Calculations on La2MoFePb2 (P-4m2, No. 115) with GGA-PBEsol yield a total magnetic moment per atom of 0.29 μB per atom.
With LAK, we obtain for PbSrRu2O6 (Fm-3m) (on the lattice of BaSrRu2O6) (remark: doubtful: the cells may be in different spin or electronic states, so their differences needn't come from the stated change) a total magnetic moment per atom of 0.49 μB per atom.